Simulation summary

Calculations on the (110) surface of GaAlSb2 (space group No. 122) (slab thickness = 17.4 Å) with LDA yield an ionization energy of 4.79 eV.

Calculations on a neutral Cl vacancy (site 2 of 2) in Rb4HCl2Br (space group No. 10) (relative to the pure elements, supercell of 32 atoms) with GGA-PBEsol yield a formation energy of 4.34 eV.